With DFT-PBEsol, we obtain for In2GaAs3 in C2/m a mean As-site bond distance (CN = 8) of 3.005 Å.